Simulation summary

Task: estimate the the study of a defect (r2SCAN, against HSE06's band edges) result for the point defect N_O in Ag₄O₄STe (P2₁3).
Answer: defect formation energy E_f (EF at midgap, most favorable chemical potentials) 3.48 eV

Q: What does r2SCAN+U+rVV10 give for Mo₂NiO₇ (P1̄)?
A: The mean atomic volume is 13.5 Å^3/atom.

Q: What does DFT (r2SCAN) give for the Ca₃Pd₂RhSr₃ (001) surface (Pnma)?
A: The E_surf is 0.57 J/m2.

Q: What does DFT (r2SCAN) give for Mo₃Si₅ (P4/mmm)?
A: The total magnetic moment per atom is 0.00 μB/atom.